SevenNet-l3i5 (machine-learned potential) gives Sc2GaN3 (space group P-3m1) a Voigt–Reuss–Hill shear modulus of 78.93 GPa, a Young's modulus E in the Hill approximation of 208.1 GPa, an elastic stiffness coefficient c11 of 345.2 GPa, an elastic stiffness coefficient c12 of 136.1 GPa, an elastic stiffness coefficient c13 of 95.30 GPa and an elastic stiffness coefficient c33 of 372.2 GPa.
DFT-PBE predicts that rhombohedral InGaPSb (space group R3m) (remark: doubtful) has a Voigt–Reuss–Hill shear modulus of 28.81 GPa, a Young's modulus E in the Hill approximation of 72.80 GPa, an elastic stiffness coefficient c11 of 94.58 GPa, an elastic stiffness coefficient c12 of 34.01 GPa, an elastic stiffness coefficient c13 of 24.72 GPa and an elastic stiffness coefficient c33 of 105.2 GPa.
DFT-PBEsol predicts that trigonal B₂AlAsSb₂ (space group P3m1) has a Voigt–Reuss–Hill shear modulus of 61.41 GPa, a Young's modulus E in the Hill approximation of 150.0 GPa, an elastic stiffness coefficient c11 of 181.7 GPa, an elastic stiffness coefficient c12 of 44.26 GPa and an elastic stiffness coefficient c13 of 37.46 GPa.
PET-OMAD-S (machine-learned potential) gives zinc blende CdS (space group F-43m) a Voigt–Reuss–Hill shear modulus of 16.37 GPa, a Young's modulus E in the Hill approximation of 45.01 GPa, an elastic stiffness coefficient c11 of 72.04 GPa, an elastic stiffness coefficient c12 of 54.06 GPa, an elastic stiffness coefficient c44 of 24.43 GPa and a ν (Hill average) of 0.375. In the lab, CdS (P63mc) shows a shear modulus of 15 GPa and a Poisson's ratio of 0.38. In the lab, CdS (hexagonal, P63mc) shows a Young's modulus of 42 GPa (293 K, polycrystal average from single-crystal data).
DFT (LDA) predicts that Pb3SnS4 (space group Cmmm) has a Voigt–Reuss–Hill shear modulus of 36.58 GPa, a Young's modulus E in the Hill approximation of 92.48 GPa, a ν (Hill average) of 0.264, a longitudinal wave speed c_L in a polycrystal of 3.905 km/s, an aggregate shear-wave velocity V_S of 2.211 km/s and a Debye temperature (elastic) of 253.4 K.
PET-OMat-S (machine-learned potential) gives orthorhombic FeCoB (space group Amm2) a Voigt–Reuss–Hill shear modulus of 116.1 GPa, a Young's modulus E in the Hill approximation of 298.9 GPa, a ν (Hill average) of 0.287, a longitudinal wave speed c_L in a polycrystal of 7.045 km/s, an aggregate shear-wave velocity V_S of 3.849 km/s and a Debye temperature (elastic) of 617.4 K.
PBE+D3(BJ) gives InGaSe2 (space group P-6m2) a Voigt–Reuss–Hill shear modulus of 15.83 GPa, a Young's modulus E in the Hill approximation of 39.99 GPa, an elastic stiffness coefficient c11 of 74.27 GPa, an elastic stiffness coefficient c12 of 21.57 GPa and an elastic stiffness coefficient c13 of 10.74 GPa.
PET-OMat-S (machine-learned potential) gives orthorhombic ZrVSi₄ (space group F222) a Voigt–Reuss–Hill shear modulus of 102.0 GPa and a Young's modulus E in the Hill approximation of 247.3 GPa.